Calculated properties

Task: estimate the PBEsol + Boltzmann transport result for CrB-type AlHf in Cmcm (remark: the same calculation in r2SCAN missed its lab check).
Answer: ρph along the a axis at 295 K 16.4 μΩ·cm, electron-phonon resistivity at 295 K along [010] 48.6 μΩ·cm, electrical resistivity due to phonon scattering at 295 K, current along c 38.9 μΩ·cm and direction-averaged phonon-limited resistivity at 295 K 28.0 μΩ·cm